Formula & Space group & System & Method & Result & experiment \\
\hline
CoI$_3$O$_9$ & P6$_3$ & - & r²SCAN+rVV10 & density 5.54 g/cm³; energy above competing phases -19 meV/atom; cohesive energy 3.21 eV/atom & - \\
BaBiBS4 & P21/m & - & r²SCAN+rVV10 & density 5.11 g/cm³; energy above competing phases 51 meV/atom; cohesive energy 4.41 eV/atom & - \\
Lu$_2$BaTe$_4$ & C2/m & - & r²SCAN+rVV10 & density 6.35 g/cm³; cohesive energy 4.76 eV/atom & - \\
Al$_3$Na$_3$Sb$_4$ & I-43d & - & DFT (r2SCAN) & density 4.16 g/cm³; energy above competing phases 151 meV/atom; cohesive energy 2.68 eV/atom & - \\
P4TeS4 & P-1 & - & r²SCAN+D4 & density 2.62 g/cm³; energy above competing phases 76 meV/atom & - \\
BaSi6 & Cmcm & - & DFT (r2SCAN) & density 3.62 g/cm³; energy above competing phases 104 meV/atom; cohesive energy 4.38 eV/atom; states at Fermi level 0.34 per eV per atom & - \\
W6RhSn & Pm-3 & - & DFT-PBE & density 16.85 g/cm³; cohesive energy 7.21 eV/atom; states at Fermi level 0.47 per eV per atom & - \\
Ni$_3$CeB$_2$ & P6/mmm & - & DFT (r2SCAN) & density 8.23 g/cm³; energy above competing phases 103 meV/atom; cohesive energy 5.43 eV/atom; states at Fermi level 0.75 per eV per atom & - \\
Sb$_2$OS$_2$ & Pccn & - & r²SCAN+D4 & density 4.34 g/cm³; energy above competing phases 37 meV/atom & Sb2OS2 (kermesite, P-1): density 4.68 g/cm³ (specific gravity) \\
orthorhombic Zn$_2$BaAs$_2$ & - & - & DFT (r2SCAN) & density 5.99 g/cm³; energy above competing phases -113 meV/atom; cohesive energy 2.98 eV/atom & - \\
Tm$_6$O$_7$Se$_2$ & P-3m1 & - & DFT (r2SCAN) & density 9.42 g/cm³; energy above competing phases 37 meV/atom & - \\
PtRe$_3$Ti$_4$ & Im-3m & - & DFT-PBE & density 12.89 g/cm³; energy above competing phases -44 meV/atom; cohesive energy 6.83 eV/atom; states at Fermi level 0.74 per eV per atom & - \\
CsHBr$_2$ & I4/mcm & - & r²SCAN+rVV10 & density 3.66 g/cm³; energy above competing phases -5 meV/atom; cohesive energy 2.71 eV/atom & - \\
OsW & Pnma & - & DFT-PBE & density 20.29 g/cm³; energy above competing phases 121 meV/atom; cohesive energy 8.32 eV/atom; states at Fermi level 0.81 per eV per atom & - \\
VClF$_2$ & Cc & - & r²SCAN+U & density 3.35 g/cm³; energy above competing phases 94 meV/atom & - \\
Ti$_2$BiNaO$_6$ & I4mm & - & r²SCAN+rVV10 & density 5.75 g/cm³; cohesive energy 5.75 eV/atom & Na0.5Bi0.5TiO3 (alloy, rhombohedral perovskite, R3c): density 6.01 g/cm³ (ceramic, X-ray density, powder XRD Rietveld) \\
TaIr2 & Cmcm & - & DFT (r2SCAN) & density 20.41 g/cm³; cohesive energy 7.94 eV/atom; states at Fermi level 0.54 per eV per atom & - \\
CdNa$_2$Cl$_4$ & P-4 & - & r²SCAN+rVV10 & density 2.78 g/cm³; cohesive energy 3.04 eV/atom & - \\
IrSbTe & P213 & - & DFT (r2SCAN) & density 10.94 g/cm³; energy above competing phases -89 meV/atom; cohesive energy 4.46 eV/atom & density 11.2 g/cm³ (pyrite type, 298 K, ordered, X-ray density) \\
B32 InNa & - & - & DFT (r2SCAN) & density 4.66 g/cm³; cohesive energy 1.99 eV/atom; states at Fermi level 0.14 per eV per atom & density 4.7 g/cm³ (B32) \\
Li3RhGe & R3m & - & DFT-PBEsol & density 4.75 g/cm³; states at Fermi level 0.35 per eV per atom & - \\
ThCs$_2$Br$_6$ & Fm-3m & - & r²SCAN+rVV10 & density 4.71 g/cm³; energy above competing phases -72 meV/atom; cohesive energy 3.93 eV/atom & - \\
MgLi$_8$As & P6$_3$mc & - & DFT-PBE & density 1.41 g/cm³; cohesive energy 1.99 eV/atom; states at Fermi level 0.36 per eV per atom & - \\
MgO & Fm-3m & no spin & DFT (r2SCAN) & density 3.60 g/cm³; cohesive energy 5.25 eV/atom & MgO (cubic, Fm-3m): cohesive energy 5.17 eV per atom (atomization enthalpy at 298 K, thermochemical cycle); MgO (periclase, Fm-3m): density 3.58 g/cm³ (298 K) \\
Cu$_2$O$_3$ & R-3c & - & r²SCAN+rVV10 & density 6.26 g/cm³; energy above competing phases 54 meV/atom; cohesive energy 3.98 eV/atom & - \\
EuSi(PO4)2 & P-4 & - & DFT (r2SCAN) & density 3.55 g/cm³; energy above competing phases 182 meV/atom; cohesive energy 5.66 eV/atom & - \\
Th3UO8 & R-3m & - & r²SCAN+U & density 10.19 g/cm³; energy above competing phases 7 meV/atom & - \\
TiCu$_4$Se$_4$ & P-43m & - & DFT (r2SCAN) & density 5.80 g/cm³; energy above competing phases 6 meV/atom; cohesive energy 3.95 eV/atom & - \\
La3Ru2Si3 & Cmcm & - & DFT (r2SCAN) & density 6.59 g/cm³; energy above competing phases 93 meV/atom; cohesive energy 5.55 eV/atom; states at Fermi level 0.58 per eV per atom & - \\
Na2CaO2 & C2/c & - & DFT (r2SCAN) & density 2.51 g/cm³; cohesive energy 3.96 eV/atom & - \\
TcNa$_2$O$_3$ & C2/m & - & DFT (r2SCAN) & density 4.70 g/cm³; energy above competing phases -80 meV/atom; cohesive energy 4.64 eV/atom & - \\
NiFe$_3$ & P4/mbm & - & DFT (r2SCAN) & density 8.07 g/cm³; energy above competing phases 75 meV/atom; cohesive energy 4.65 eV/atom; states at Fermi level 0.70 per eV per atom & - \\